DFT (r2SCAN) predicts that the (11-23) facet of huntite-type holmium aluminum borate (terminated by O (out of Al2BO), with a half layer of B, Ho, a half layer of O, O, O (out of 3 O), AlBO (out of Al2BO), 2 O, a half layer of O and Al beneath, from the bulk band edges) (remark: 4f levels left out) has an electron affinity χ of 1.25 eV.
DFT (r2SCAN) gives the P(Se)–Re(W) pair in 2H-tungsten diselenide (remark: the donor level of Re_W is probably too deep) an E_bind (positive means attraction) for P(Se)^{-} + Re(W)^{+} -> (P(Se)–Re(W))^{0} of 0.61 eV.
r2SCAN with HSE06 band edges predicts that V(O) in trigonal Pb2(BO3)Br (P321, no. 150) (remark: further charges may be stable) has a charge-state transition level (2+/0) referenced to the VBM of 2.25 eV and a charge-state transition level (2+/0) under the CBM of 2.03 eV.
r2SCAN+rVV10 with HSE06 band edges gives O on Sb's site in CaZn2Sb2 (P-3m1) (in the growth that favours it most) (remark: further charges may be stable) a defect formation energy at mid-gap of 1.71 eV.
r2SCAN with HSE06 band edges gives Cl(O) in wolframite indium tantalate (P2/c, no. 13) (at (x, y, z) = (0.24, 0.12, 0.6), Wyckoff 4g) a zero-phonon line for hole capture in charge state 0 of 4.52 eV, a lattice relaxation energy for hole capture by the 0 charge state of 1.04 eV, an average phonon energy ⟨ħω⟩ for hole trapping at a defect of charge 0 of 67 meV, a lower limit on the Huang–Rhys factor for hole capture by a center of charge 0 of 15.5, a classical hole capture barrier (q = 0) of 2.92 eV and a peak photon energy emitted if hole capture by the 0 charge state is radiative of 3.48 eV.
r2SCAN with HSE06 band edges gives K on Ba's site in yavapaiite-type BaGe(PO4)2 (C2/m) (remark: further charges may be stable) a charge-state transition level (0/−) referenced to the VBM of 1.31 eV and a charge-state transition level (0/−) under the CBM of 5.23 eV.
DFT (r2SCAN) predicts that the (1 0 1) facet of tetragonal YNiBC (P4/nmm, no. 129) (Y-terminated, with Ni beneath) has a vacuum work function of 2.72 eV.
DFT (r2SCAN) gives the (01-12) facet of rhombohedral Li3In2 (R-3m, no. 166) (Li-terminated, with In beneath) a vacuum work function of 3.36 eV.
DFT (r2SCAN) predicts that the (1 1 0) facet of gamma-manganese tetraphosphide (terminated by a half layer of P, with P and P beneath, from the bulk band edges) has an ionization energy of 5.20 eV.
hybrid DFT (HSE06) predicts that Mo migration by the interstitial mechanism in Si (diamond-cubic, charge 0) (remark: At the highest saddle the closed shell isn't the lowest electronic state; If the spin changes on the way, to 2 unpaired electrons, the barrier in r2SCAN could be as low as 2.26 eV; If the spin changes on the way, to 2 unpaired electrons, the barrier in HSE06 could be as low as 2.20 eV; If the spin changes on the way, to 4 unpaired electrons, the barrier in r2SCAN in the smaller cell could be as low as 2.32 eV) has a migration barrier in all three dimensions of 2.62 eV.
DFT (r2SCAN) predicts that the (1 0 0) facet of sillenite-type bismuth silicon oxide (terminated by 2 O, with Bi2O2 beneath, from the bulk band edges) has an electron affinity χ of 3.03 eV.
DFT (r2SCAN) predicts that the (10-10) facet of trigonal barium cadmium tantalate (P-3m1, no. 164) (terminated by a half layer of BaCdO, with 2 O beneath, from the bulk band edges) has an electron affinity χ of 1.03 eV.
hybrid DFT (HSE06) gives the (0 0 1) facet of monoclinic C32H24N2O8Rh2 (C2/m, no. 12) (H-terminated, with C, 2 H, 2 C, 2 C, 2 H, C, H, C, C, 2 H and C2O2 beneath, from the bulk band edges) an ionization energy of 5.03 eV.
DFT (r2SCAN) predicts that the (1 1 1) facet of monoclinic lanthanum zirconate (C2/m, no. 12) (O-terminated, with O and La beneath, from the bulk band edges) has an ionization energy of 5.92 eV.
r2SCAN+rVV10 with HSE06 band edges predicts that Nb on Th's site in K2ThSeS2 (C2/m) has a number of unpaired electrons in the +2 charge state of 1, a number of unpaired electrons in the +1 charge state of 0.00, a number of unpaired electrons in the 0 charge state of 1, a number of unpaired electrons in the -1 charge state of 2 and a number of unpaired electrons in the -2 charge state of 3.
PBE0 gives Hf on Al's site next to Zr on Al's site in alpha-Al2O3 (R-3c) an E_bind (positive means attraction) for Hf(Al)^{+} + Zr(Al)^{+} -> (Hf(Al)–Zr(Al))^{2+} of -0.34 eV, an E_bind (positive means attraction) for Hf(Al)^{+} + Zr(Al)^{0} -> (Hf(Al)–Zr(Al))^{+} of 0.68 eV, an E_bind (positive means attraction) for Hf(Al)^{0} + Zr(Al)^{0} -> (Hf(Al)–Zr(Al))^{0} of 1.61 eV, an E_bind (positive means attraction) for Hf(Al)^{0} + Zr(Al)^{-} -> (Hf(Al)–Zr(Al))^{-} of 2.21 eV and an E_bind (positive means attraction) for Hf(Al)^{-} + Zr(Al)^{-} -> (Hf(Al)–Zr(Al))^{2-} of 1.85 eV.